[PET-MAD-S 1.6 (machine-learned potential)] In4GeSb2S (I-42m) (remark: without LO-TO splitting): top optical phonon = 218 cm⁻¹